Task: estimate the evGW@r²SCAN result for SnS2 in I-42d.
Answer: calculated widest band gap in the vicinity of the Fermi level 3.672 eV and calculated E$_{gap}$ (HOMO-LUMO) 3.672 eV
As measured, SnS2 (P-3m1) has a band gap of 2.17 eV.